rev-vdW-DF2 run on BaSrIrBiO6 (space group P1) finished: magnetic moment per atom = 0.17 μB per atom
r2SCAN run on (11-20)-oriented rhombohedral MnPdS2 surface (space group R-3m, rhombohedral), 7.8 Å thick film finished: magnetic moment per atom = 0.79 μB per atom